Calculated properties

PBEsol predicts that orthorhombic CuLa4O8Pt (Cmmm, No. 65) has a mixing enthalpy with respect to I4/mmm La2CuO4 and I4/mmm La2PtO4 of -18.95 meV per atom.